First-principles data

We ran r²SCAN on Bi₂Ni₄Zr₂HfSb₂ (No. 121) and found that its √⟨u_c²⟩ of Hf at 298 K is 0.067 Å, its √⟨u_⊥c²⟩ of Hf at 298 K is 0.064 Å, its √⟨u_c²⟩ of Zr at 298 K is 0.065 Å, its √⟨u_⊥c²⟩ of Zr at 298 K is 0.066 Å, its √⟨u_c²⟩ of Ni at 298 K is 0.074 Å and its √⟨u_⊥c²⟩ of Ni at 298 K is 0.073 Å. We ran r2SCAN+U on α-CrPO₄ and found that its root mean square displacement (RMSD) of Cr along the crystallographic a axis at 298 K is 0.059 Å, its rms vibrational amplitude of Cr in the b direction at 298 K is 0.056 Å, its √⟨u_c²⟩ of Cr at 298 K is 0.059 Å, its root mean square displacement (RMSD) of P along the crystallographic a axis at 298 K is 0.062 Å, its rms vibrational amplitude of P in the b direction at 298 K is 0.056 Å and its √⟨u_c²⟩ of P at 298 K is 0.058 Å. We ran r2SCAN+rVV10 on InScTe₃ (No. 36) and found that its root mean square displacement (RMSD) of Sc along the crystallographic a axis at 298 K is 0.114 Å, its rms vibrational amplitude of Sc in the b direction at 298 K is 0.122 Å, its √⟨u_c²⟩ of Sc at 298 K is 0.119 Å, its root mean square displacement (RMSD) of In along the crystallographic a axis at 298 K is 0.124 Å, its rms vibrational amplitude of In in the b direction at 298 K is 0.160 Å and its √⟨u_c²⟩ of In at 298 K is 0.119 Å. When NiCsBr₃ (No. 194) is calculated with r2SCAN+U+rVV10, the √⟨u_c²⟩ of Cs at 298 K is 0.182 Å, the √⟨u_⊥c²⟩ of Cs at 298 K is 0.151 Å, the √⟨u_c²⟩ of Ni at 298 K is 0.119 Å, the √⟨u_⊥c²⟩ of Ni at 298 K is 0.125 Å, the √⟨u_c²⟩ of Br at 298 K is 0.135 Å and the √⟨u_⊥c²⟩ of Br at 298 K is 0.134 Å. We ran r²SCAN on W₂LaRbO₈ (No. 12) and found that its root mean square displacement (RMSD) of W along the crystallographic a axis at 298 K is 0.073 Å, its rms vibrational amplitude of W in the b direction at 298 K is 0.070 Å, its √⟨u_c²⟩ of W at 298 K is 0.071 Å, its root mean square displacement (RMSD) of O along the crystallographic a axis at 298 K is 0.100 Å, its rms vibrational amplitude of O in the b direction at 298 K is 0.097 Å and its √⟨u_c²⟩ of O at 298 K is 0.096 Å. When Cs2RbMn2F7 (I4/mmm) is calculated with r2SCAN+U, the √⟨u_c²⟩ of F at 298 K is 0.125 Å and the √⟨u_⊥c²⟩ of F at 298 K is 0.128 Å. We ran r²SCAN on CrBON (No. 26) and found that its root mean square displacement (RMSD) of Cr along the crystallographic a axis at 298 K is 0.055 Å, its rms vibrational amplitude of Cr in the b direction at 298 K is 0.051 Å, its √⟨u_c²⟩ of Cr at 298 K is 0.077 Å, its root mean square displacement (RMSD) of B along the crystallographic a axis at 298 K is 0.066 Å, its rms vibrational amplitude of B in the b direction at 298 K is 0.057 Å and its √⟨u_c²⟩ of B at 298 K is 0.061 Å. We ran r²SCAN on Ti₄GeN₃ (No. 194) and found that its √⟨u_c²⟩ of Ti at 298 K is 0.057 Å, its √⟨u_⊥c²⟩ of Ti at 298 K is 0.057 Å, its √⟨u_c²⟩ of Ge at 298 K is 0.054 Å, its √⟨u_⊥c²⟩ of Ge at 298 K is 0.091 Å, its √⟨u_c²⟩ of N at 298 K is 0.060 Å and its √⟨u_⊥c²⟩ of N at 298 K is 0.058 Å. We ran r²SCAN on Cu2BeGeSe4 (I-42m) and found that its √⟨u_c²⟩ of Cu at 298 K is 0.116 Å, its √⟨u_⊥c²⟩ of Cu at 298 K is 0.121 Å, its √⟨u_c²⟩ of Be at 298 K is 0.106 Å, its √⟨u_⊥c²⟩ of Be at 298 K is 0.104 Å, its √⟨u_c²⟩ of Ge at 298 K is 0.088 Å and its √⟨u_⊥c²⟩ of Ge at 298 K is 0.087 Å. When La₂SiO₅ (No. 15) is calculated with r²SCAN, the root mean square displacement (RMSD) of O along the crystallographic a axis at 298 K is 0.115 Å, the rms vibrational amplitude of O in the b direction at 298 K is 0.111 Å and the √⟨u_c²⟩ of O at 298 K is 0.111 Å. We ran r²SCAN on 6H-Ru₂LuBa₃O₉ and found that its √⟨u_c²⟩ of Ba at 298 K is 0.095 Å, its √⟨u_⊥c²⟩ of Ba at 298 K is 0.084 Å, its √⟨u_c²⟩ of Lu at 298 K is 0.057 Å, its √⟨u_⊥c²⟩ of Lu at 298 K is 0.060 Å, its √⟨u_c²⟩ of Ru at 298 K is 0.055 Å and its √⟨u_⊥c²⟩ of Ru at 298 K is 0.057 Å. When Ga2Al2Sb2O9 (Pbam) is calculated with r²SCAN, the root mean square displacement (RMSD) of Ga along the crystallographic a axis at 298 K is 0.064 Å, the rms vibrational amplitude of Ga in the b direction at 298 K is 0.064 Å, the √⟨u_c²⟩ of Ga at 298 K is 0.064 Å, the root mean square displacement (RMSD) of Al along the crystallographic a axis at 298 K is 0.067 Å, the rms vibrational amplitude of Al in the b direction at 298 K is 0.066 Å and the √⟨u_c²⟩ of Al at 298 K is 0.058 Å. We ran r2SCAN+rVV10 on YNaCs₂Sb₂ (No. 72) and found that its root mean square displacement (RMSD) of Cs along the crystallographic a axis at 298 K is 0.176 Å, its rms vibrational amplitude of Cs in the b direction at 298 K is 0.161 Å, its √⟨u_c²⟩ of Cs at 298 K is 0.183 Å, its root mean square displacement (RMSD) of Na along the crystallographic a axis at 298 K is 0.144 Å, its rms vibrational amplitude of Na in the b direction at 298 K is 0.173 Å and its √⟨u_c²⟩ of Na at 298 K is 0.165 Å. When Fe₄ZrSi₂ (No. 58) is calculated with r²SCAN, the root mean square displacement (RMSD) of Zr along the crystallographic a axis at 298 K is 0.076 Å, the rms vibrational amplitude of Zr in the b direction at 298 K is 0.066 Å, the √⟨u_c²⟩ of Zr at 298 K is 0.076 Å, the root mean square displacement (RMSD) of Fe along the crystallographic a axis at 298 K is 0.069 Å, the rms vibrational amplitude of Fe in the b direction at 298 K is 0.070 Å and the √⟨u_c²⟩ of Fe at 298 K is 0.062 Å. When AgYSeS (No. 35) is calculated with r²SCAN, the root mean square displacement (RMSD) of Ag along the crystallographic a axis at 298 K is 0.130 Å, the rms vibrational amplitude of Ag in the b direction at 298 K is 0.134 Å, the √⟨u_c²⟩ of Ag at 298 K is 0.194 Å, the root mean square displacement (RMSD) of Y along the crystallographic a axis at 298 K is 0.098 Å, the rms vibrational amplitude of Y in the b direction at 298 K is 0.095 Å and the √⟨u_c²⟩ of Y at 298 K is 0.093 Å. When Cd₄TeSeS₂ (No. 121) is calculated with r2SCAN+rVV10, the √⟨u_c²⟩ of S at 298 K is 0.128 Å and the √⟨u_⊥c²⟩ of S at 298 K is 0.123 Å. We ran r²SCAN on Ba2ZnN2 (I4/mmm) and found that its √⟨u_c²⟩ of Ba at 298 K is 0.103 Å, its √⟨u_⊥c²⟩ of Ba at 298 K is 0.103 Å, its √⟨u_c²⟩ of Zn at 298 K is 0.101 Å, its √⟨u_⊥c²⟩ of Zn at 298 K is 0.104 Å, its √⟨u_c²⟩ of N at 298 K is 0.108 Å and its √⟨u_⊥c²⟩ of N at 298 K is 0.136 Å. When CsTeF₅ (No. 62) is calculated with r²SCAN, the root mean square displacement (RMSD) of F along the crystallographic a axis at 298 K is 0.221 Å, the rms vibrational amplitude of F in the b direction at 298 K is 0.204 Å and the √⟨u_c²⟩ of F at 298 K is 0.207 Å. When TaInO₄ (No. 12) is calculated with r²SCAN, the root mean square displacement (RMSD) of O along the crystallographic a axis at 298 K is 0.104 Å, the rms vibrational amplitude of O in the b direction at 298 K is 0.094 Å and the √⟨u_c²⟩ of O at 298 K is 0.090 Å. When Zn₄KAsP₂ (No. 166) is calculated with r²SCAN, the √⟨u_c²⟩ of K at 298 K is 0.128 Å, the √⟨u_⊥c²⟩ of K at 298 K is 0.134 Å, the √⟨u_c²⟩ of Zn at 298 K is 0.150 Å, the √⟨u_⊥c²⟩ of Zn at 298 K is 0.125 Å, the √⟨u_c²⟩ of As at 298 K is 0.125 Å and the √⟨u_⊥c²⟩ of As at 298 K is 0.118 Å. When CoLaGe₂ (No. 63) is calculated with r²SCAN, the root mean square displacement (RMSD) of La along the crystallographic a axis at 298 K is 0.078 Å, the rms vibrational amplitude of La in the b direction at 298 K is 0.077 Å, the √⟨u_c²⟩ of La at 298 K is 0.076 Å, the root mean square displacement (RMSD) of Co along the crystallographic a axis at 298 K is 0.091 Å, the rms vibrational amplitude of Co in the b direction at 298 K is 0.077 Å and the √⟨u_c²⟩ of Co at 298 K is 0.085 Å. When CaTa2O3(PO4)2 (C2/c) is calculated with r²SCAN, the root mean square displacement (RMSD) of P along the crystallographic a axis at 298 K is 0.062 Å, the rms vibrational amplitude of P in the b direction at 298 K is 0.070 Å, the √⟨u_c²⟩ of P at 298 K is 0.061 Å, the root mean square displacement (RMSD) of O along the crystallographic a axis at 298 K is 0.097 Å, the rms vibrational amplitude of O in the b direction at 298 K is 0.093 Å and the √⟨u_c²⟩ of O at 298 K is 0.092 Å. We ran r²SCAN on Ba7Rh(BO3)6 (R-3) and found that its √⟨u_c²⟩ of O at 298 K is 0.100 Å and its √⟨u_⊥c²⟩ of O at 298 K is 0.108 Å. When Y2Te5O13 (P-1) is calculated with r2SCAN+rVV10, the root mean square displacement (RMSD) of O along the crystallographic a axis at 298 K is 0.113 Å, the rms vibrational amplitude of O in the b direction at 298 K is 0.107 Å and the √⟨u_c²⟩ of O at 298 K is 0.111 Å.